compound, case, functional, remark, monolayer (1L) 2D stiffness C11 [N/m], monolayer (1L) 2D stiffness C12 [N/m]
bilayer α-In2Se3 (tetrahedral sides facing away from each other) sliding from AbBcA BaCcB to AbBcA CbAaC stacking, "at +2% biaxial strain, sites lettered from the bottom, anions in capitals", r2SCAN+rVV10, not checked against measurements, 66.6, 24.5